With r2SCAN meta-GGA, we obtain for ZnGaMoO4 (space group P4322) a formation energy per atom of -1.9 eV per atom.